DFT results

Task: estimate the TASK on r2SCAN geometries result for 1.3×10²¹ cm⁻³ Sb-doped SiC (polytype 4H, P63mc, C-site dopant fraction 2.78%) (periodic neutral impurity centers of 3m symmetry, hexagonal site with a first shell of 4 Si, pristine r2SCAN lattice vectors, non-SOC calculation) (remark: not checked against measurements; another form is close in energy, and other methods may prefer it; the valence band edge is ill-defined).
Answer: calculated mean energy of the Sb p level in the gap (above the valence band edge) 0.12 eV, calculated bottom of the Sb p level in the gap (above the valence band edge) -0.69 eV, calculated top of the Sb p level in the gap (above the valence band edge) 0.70 eV, occupancy of the Sb p level in the band gap 100 % and share on Sb of the Sb p level in the gap 31 %